Calculated properties

Ti4Co7Ge6 (Im-3m) by LDA (remark: doubtful: the average over energy may be far from the value at the Fermi level itself, and can even change the other way) -> density of electronic states g(E) within roughly 0.4 eV on either side of the Fermi level 0.592 states/eV per atom
Ti<sub>2</sub>NbCN<sub>2</sub> (No. 44) by LDA+SOC -> density of electronic states g(E) within roughly 0.4 eV on either side of the Fermi level 0.378 states/eV per atom
WMoCuAl<sub>5</sub> (No. 123) by PBE -> density of electronic states g(E) within roughly 0.4 eV on either side of the Fermi level 0.162 states/eV per atom
Be<sub>4</sub>TiV (No. 216) by PBEsol -> density of electronic states g(E) within roughly 0.4 eV on either side of the Fermi level 0.645 states/eV per atom, spin polarization around the Fermi energy -34.93 %, highest spin magnetic moment among all atomic sites 1.378 Bohr magnetons
PtNiCuAl2 (P3m1), neutral Cu vacancy, 30-atom cell by AM05 -> density of electronic states g(E) within roughly 0.4 eV on either side of the Fermi level 0.462 states/eV per atom
B27 titanium monosilicide, neutral titanium vacancy (V<sub>Ti</sub>), 32-atom simulation cell by PBEsol -> density of electronic states g(E) within roughly 0.4 eV on either side of the Fermi level 0.489 states/eV per atom
IrNi<sub>3</sub>Ge<sub>2</sub>Si<sub>2</sub> (No. 6), arsenic incorporated on the silicon sublattice (As<sub>Si</sub>) (6-fold site), 25% As doping by PBE -> density of electronic states g(E) within roughly 0.4 eV on either side of the Fermi level 0.340 states/eV per atom
ordered Zr<sub>0.5</sub>Ti<sub>0.5</sub>Si (No. 26), aluminum incorporated on the silicon sublattice (Al<sub>Si</sub>) (next to 2 Si, 3 Ti and 4 Zr), 1 in every 16 substituted by r2SCAN -> density of electronic states g(E) within roughly 0.4 eV on either side of the Fermi level 0.362 states/eV per atom